Ag2Cu3F8(110) (No. 12), 10.2 Å thin film
functional: HSE12s
IP: 8.38 eV

ZnVO3 (Cmcm), (010) surface, 15.2 Å film
functional: r²SCAN+rVV10
IP: 5.63 eV

SnGe2(110) (No. 74), H-capped slab of thickness 9.9 Å
functional: LDA
IP: 4.75 eV

SiGe(001) (No. 91), H-capped slab of thickness 9.7 Å
functional: HSE06
IP: 5.29 eV

SnHg3S4(100) (No. 121), 6.0 Å thin film
functional: r2SCAN
IP: 6.08 eV

Mg5STe4(100) (No. 119), 6.7 Å thin film
functional: optB86b-vdW
remark: doubtful: the cells may differ in a second way, such as a distortion that only some of them made, so their differences needn't come from the stated change
IP: 5.60 eV

Cu2CdSiS4(100) (No. 121), 13.5 Å thin film
functional: r²SCAN+SOC
IP: 5.95 eV

Y2Se3(010) (No. 15), 18.0 Å thin film
functional: WC
IP: 5.27 eV

Ba2RuO2Se2(010) (No. 12), 8.0 Å thin film
functional: r2SCAN
IP: 3.26 eV

FrTlCl3, (110) film, about 8 Å thick, with I for the outermost Cl
functional: r2SCAN
IP: 5.60 eV

Li4SrBi2(11-20) (No. 166), 11.9 Å thin film
functional: r²SCAN+rVV10
IP: 4.08 eV

NiAs-type MgSe(11-20) (No. 194), 11.5 Å thin film
functional: BEEF-vdW
IP: 6.13 eV

CdTiTeO6(11-20) (No. 149), 5.2 Å thin film
functional: r²SCAN+D3(BJ)-ATM
IP: 7.89 eV

Cu2SiS3(100) (No. 36), 10.8 Å thin film
functional: HSE06
IP: 5.95 eV

Cs2AuBr7(100) (No. 139), 4.0 Å thin film
functional: PBEsol
IP: 5.72 eV

Ag2Cr2SiS6(010) (No. 12), 10.2 Å thin film
functional: HSE12
remark: not the ground state
IP: 6.09 eV

Bi2InO4F(010) (No. 12), 8.5 Å thin film
functional: SG4
IP: 5.46 eV

SnAt2 (No. 186), 2D slab, 2 monolayers
functional: TASK
IP: 5.48 eV

KClF2(11-20) (No. 166), 13.0 Å thin film
functional: PBEsol
IP: 6.37 eV

RbGaSbH (P3m1), (11-20) surface, 4.4 Å film
functional: HISS
IP: 4.30 eV

CsRbHOCl (Cm), (010) surface, 12.9 Å film
functional: PBEsol+D3(BJ)
IP: 3.68 eV

HfZr2TiS8 (No. 3), 2D slab, 2 monolayers
functional: r²SCAN+D3(BJ)
IP: 6.59 eV

Hf3Zr2S4Se6 (Cm), sheet, 1 layer
functional: EV93
IP: 5.48 eV

Mg5SSe4 (Immm), (010) surface, 5.4 Å film
functional: sX-LDA
IP: 6.06 eV